First-principles data

According to GLLB-SC, Pb2MgS2Se [Imm2, orthorhombic] ((100) biaxial strain, ε = +1.5%) has a hole mass (harmonic mean over directions) of 0.375 m_e. At the DFT-PBEsol level, GeHf5N8 [Pm, monoclinic] (remark: doubtful) shows a hole mass (harmonic mean over directions) of 1.757 m_e. According to DFT-PBE, Nb2PbO6 [R3, rhombohedral] ((0001) biaxial strain, ε = +0.5%) has a hole mass (harmonic mean over directions) of 2.305 m_e, an energy relative to the unstrained cell of 0.315 meV/atom and a mean in-plane stress, positive in tension of 0.905 GPa. At the DFT (LDA) level, Sn3GeO8 [Pmmm, orthorhombic] ((001) biaxial strain, ε = -0.5%) shows a hole mass (harmonic mean over directions) of 1.531 m_e. According to DFT-PBEsol, HfGeSi2O8 [P3m1, trigonal] has a hole mass (harmonic mean over directions) of 2.003 m_e. At the TASK level, MoWCd2O8 [P2, monoclinic] (+2.4% [001] uniaxial strain) (remark: doubtful) shows a hole mass (harmonic mean over directions) of 1.718 m_e. According to mBJ, cubic BaZrO3 [Pm-3m] (+1.5% uniaxial strain along [001]) (remark: doubtful) has a hole mass (harmonic mean over directions) of 1.504 m_e. At the DFT-PBE level, Tl9Sb2AsS9 [P3m1, trigonal] (remark: doubtful) shows a hole mass (harmonic mean over directions) of 1.272 m_e. At the DFT-PBE level, AlCdY3S7 [P63, hexagonal] (remark: doubtful) shows a hole mass (harmonic mean over directions) of 0.899 m_e. At the DFT-r2SCAN level, a sheet of Bi2S3 shows a hole mass (harmonic mean over directions) of 1.361 m_e. According to PBE+D3(BJ), GeSn5N8 [Pm, monoclinic] (remark: doubtful: the gap is so narrow that the bands may be inverted) has a hole mass (harmonic mean over directions) of 1.504 m_e. According to GLLB-SC, a sheet of ScSbSeTe2 (+4% biaxial strain in its plane) has a hole mass (harmonic mean over directions) of 0.557 m_e.